Computed values

bare Mo(110), surface Mo atom (bonded to H and 10 Mo; level with the adsorbate-free surface's top heavy atom; one of 4 alike) beside reacted SiH2I2 (split into Si (on Mo), 2 × H (on Mo) and 2 × I (on Mo)), coverage 0.89 per nm² by r2SCAN ΔSCF on r2SCAN+rVV10 geometries (remark: its lab check passed, but had no case like this; other products may be lower) → core-level Mo 3d5/2 binding energy (from the Fermi level, calibrated to one measured line) 227.74 eV, core-level Mo 3d5/2 binding-energy shift (relative to the substrate's own line) -0.16 eV, initial-state part of the Mo 3d5/2 shift (relative to the substrate's own line) -0.09 eV, final-state (screening) part of the Mo 3d5/2 shift (relative to the substrate's own line) -0.07 eV